ωB97X-D3(BJ) run on gaseous AlH2(NH2)⁺, doublet, cation of: amidodihydridoaluminium finished: zero-point energy = 1.001 eV, lowest harmonic wavenumber = 120 cm-1, highest harmonic wavenumber = 3522 cm-1
DD-PBE0 on HSE06 geometries run on anatase (titanium dioxide), germanium incorporated on the titanium sublattice (Ge_{Ti}), charge +1, spin 1/2, about Cs symmetry, nucleus: Ge with 6 O at 1.83 to 1.97 Å, part of the defect, 1.97 Å from the atom with the most spin (remark: the isotropic part lacks core polarization) finished: isotropic ⁷³Ge hyperfine coupling a = 6.88 MHz, axial ⁷³Ge hyperfine coupling b (A∥ = a + 2b) = 0.22 MHz